formula, case, method, remark, result
"amorphous multicomponent oxide with In, Ga and Zn cations in a mole ratio of 1:2:1", "O atom (neighbours Ga at 1.90 Å (which has 4 O), In at 2.15 Å (6 O), In at 2.25 Å (5 O)), pristine structure from quench run 3, 1 eV line broadening, absolute energy scale set by the measured peak of ZnO", r²SCAN with half a core hole, not checked against measurements; a learned potential made the glass, "O K-edge XANES peak height (absolute cross section, peak 1 of 3) 1.10 Mb; O K-edge XANES peak height (absolute cross section, 2nd of 3 peaks) 0.97 Mb; O K-edge absorption cross section at the 3rd of 3 peaks 0.38 Mb"
an extra Ru atom in amorphous Hf2Si2O5N2, "charge 0, mean over cells' lowest sites", DFT-r2SCAN, not checked against measurements; a learned potential made the glass, incorporation energy with respect to bulk Ru 2.74 eV; dissolution energy with respect to a free Ru atom -3.53 eV
"Si DB (Ge, O and Si back bonds) + F near the interface of HfO₂/SiO₂ with Si₀.₅Ge₀.₅(001) pseudomorphic to Si", "0.6 Å from interface 1 into the Si₀.₅Ge₀.₅, whose upper (001) face abuts SiO₂", DFT-HSE06, "one site in one model; the site was built around H, so may be tight; a lower structure may be missing; not checked against measurements", "passivation reaction energy relative to F₂ molecules, with the Fermi level at Si₀.₅Ge₀.₅ midgap (negative if exothermic) -5.20 eV; passivation reaction energy (negative if exothermic) from HF, releasing 1/2 H2 (Fermi level at mid-gap of Si0.5Ge0.5) -2.29 eV"
the gas-phase dissociative ionization e⁻ + GeF4(py) → GeF3(py)⁺ + F + 2 e⁻, py: pyridine, B2GP-PLYP-D3(BJ)//ωB97X-D3(BJ), not checked against measurements, "E_th (thermochemical, 0 K) 11.37 eV"
"hydrogenated amorphous silicon carbonitride (a-SiCN:H, 21 at.% H, Si₄₆N₃₂C₂₆H₂₈ cell)", "one He atom, guest stationary in the most stable position of one cell, its centre 2.23 Å from the nearest atom of the empty glass, nearest guest–host pair He–H at 2.23 Å", r²SCAN+rVV10, the glass is a bond-switching model, Bader effective charge of helium -0.01 e; largest atomic displacement u_max (glass atoms only) 0.02 Å; glass strain energy 0.00 eV
amorphous InGaZnO4 (cooled at 3 K/ps), "O atom (bonded to 1 In, 1 Ga and 2 Zn at 1.89 to 2.08 Å), defect-free, quenched sample 5", DFT-r2SCAN, such values missed their lab check; a learned potential made the glass, ¹⁷O C_Q 3.49 MHz; η_Q 0.42
rutile TiO2 with 4 Ta for Ti and 1 Ti vacancy in 12 formula units, "lowest arrangement found, stress-free, space group P1, the ideal rutile cell's axes a ≤ b, single domain at 0 K and fixed strain", DFT-PBEsol, "the same calculation in r2SCAN+rVV10 missed its lab check; the rutile cell can't hold a distortion that may lower it; functionals disagree on whether it's polar; seems to include a switch that may be irreversible; the cell is polar, so this may be a frozen ferroelectric's response; undoped rutile TiO2 comes out much too soft", "effective dielectric constant along the c axis over a ±1 MV/cm field range 199; P(1 MV/cm) − P(0) along c in the stiffer sense 13.13 μC cm⁻²; U_stored (1 MV/cm, E ∥ c, stiffer polarity) 4.60 J/cm³; induced polarization P_ind at E = 1 MV/cm (along c, softer polarity) 21.99 μC cm⁻²; stored energy density W at E = 1 MV/cm (E ∥ c, softer sense) 4.69 J/cm³"
monoclinic zirconium dioxide, "Ru incorporated on the Zr sublattice, total magnetic moment 2 μB for q = +2 and 3 μB for q = +1", DFT-HSE06, "the spin is unsure; a lower electronic state was found; the host also self-traps holes; such barriers missed their lab check, and real ones can be far lower", classical hole capture barrier at charge +1 from the configuration coordinate diagram 0.13 eV
β-Si₃N₄(0001) with NH₂ and NH coverages of 6.0 and 6.0 nm⁻², "band of the scissor of CH2 bonded to C and Si (one mode per cell) at the reacting site after the step N-H* + Si(nPr)Cl3 → N-Si(nPr)Cl2* + HCl, 1.5 nm² surface cell", r²SCAN+rVV10, not checked against measurements; the product may have lower forms, "integrated IR absorption intensity per cell, polarised along the surface normal 1.0 km/mol"
amorphous Ga2O3, "Ga atom (with a share of the trapped electrons; neighbours O at 1.90, 1.96 and 1.99 Å; nearest metal Ga at 2.49 Å; 1.62 Å from the defect) at an O vacancy (charge 0; the missing O was bonded to 3 Ga; nearest metals Ga at 1.6 Å, Ga at 1.6 Å, Ga at 3.0 Å, Ga at 3.1 Å and Ga at 3.8 Å)", DFT-r2SCAN, a learned potential made the glass, "change in atomic-sphere s occupancy Δn_s (same atom, with the defect minus without) 0.13"
bixbyite indium(III) oxide, interstitial As, r²SCAN with HSE06 band edges, a lower state may be missing; an unsure finite-size correction, "zero-phonon transition energy for electron capture by the q = +5 defect 1.83 eV; d_FC (electron capture, initial charge state +5) 0.54 eV; PL FWHM (300 K, electron capture, initial charge +5) 0.40 eV"
gaseous FeF2(CO)4, name: tetracarbonyldifluoroiron, ωB97M-V//ωB97X-D3(BJ), a ground state's spin is unsure, Fe 3d character of the vertically ionized orbital 75 %; F 2p character of the vertically ionized orbital 18 %; rms radius of the orbital vacated by ionization without geometry relaxation 1.2 Å
gaseous MoO2FCl⁺, "doublet, cation of: chlorofluorodioxomolybdenum", ωB97X-D3(BJ), -, largest chlorine–molybdenum–oxygen bond angle 110 degrees; θ_min(F–Mo–O) 110 degrees; largest fluorine–molybdenum–oxygen bond angle 113 degrees; oxygen–molybdenum–oxygen angle 100 degrees
SiMe3(NMe2) adsorbed on bare β-Mo2N(001), "molecular adsorption, coverage 0.69 nm⁻²", r²SCAN+rVV10, "the surface is metastable, as it has a lower form", "shortest interfacial N-Mo bond, adsorbate N to substrate Mo 2.40 Å; largest Si-N bond length change upon adsorption 0.075 Å; largest C-N bond length change upon adsorption 0.032 Å; largest C-H bond length change upon adsorption 0.013 Å"
Cu occupying Al sites at the coincidence-lattice interface of Al₃Sc(111) against N-terminated TiN(111), "substitutional at the most loosely packed Al site, 0.87 nm² per solute, 1:4 supercell matching, rotation 0°, in-plane strain in TiN of -3.4% and -3.4%", DFT-r2SCAN, "not checked against measurements; an idealized interface, with no sites tried inside the TiN", E_seg vs. substitutional solute in bulk Al₃Sc (E_seg < 0: segregation favored) 0.08 eV
disordered RuO₂ on Ru(0001) with an OH density of 3.8 nm⁻² (ruthenium native-oxide model), "reaction Ru(tmm)(CO)3 → Ru(tmm)(CO)2* + CO* (and then CO leaves to the gas; Ru(tmm)(CO)3 = tricarbonyl(trimethylenemethane)ruthenium), surface cell area 1.57 nm²", rev-vdW-DF2//r²SCAN+rVV10, r2SCAN+rVV10 missed its lab check on barriers; includes a change of the surface's moments; its electronic state is in doubt; one patch of a glass that a learned potential made; the adsorbed molecule has a nearly broken bond, surface reaction barrier starting from the adsorbed state 1.11 eV